Calculations on the reaction AlCl3(g) → AlCl2* + Cl* (dissociative adsorption) at two bonded surface atoms (bare Si and bare Si) on H-covered Si(110) surface, apart from the reacting sites (periodic surface cell, 1.25 nm²) with RPBE//r2SCAN+rVV10 (remark: r2SCAN+rVV10 missed its lab check on barriers; a higher saddle may lie on the way; the saddle covers only a later part of the step) yield an energy barrier measured from the start of the path of 0.02 eV, a saddle-point energy relative to the separated reactants of -1.18 eV and an activation energy of the reverse reaction of -0.01 eV. Calculations on the reaction O-WF5* + GeH4 → O-WHF4* + GeH3F (ligand swap with a co-reactant; following O-H* + WF6 → O-WF5* + HF; the grafted W is bonded to one O of the surface) on α-cristobalite SiO₂(101) surface with a single-silanol density of 4.9 nm⁻² (periodic surface cell, 1.63 nm²) with HSE06-D3(BJ)//r2SCAN+rVV10 (remark: not checked against measurements) yield a ΔE‡ (from the adsorbed state) of 1.39 eV, a saddle-point energy relative to the separated reactants of 1.07 eV, a reverse barrier from the adsorbed products of 0.58 eV and an overall reaction barrier, maximum energy rise from any state to a subsequent state, including product desorption of 1.50 eV.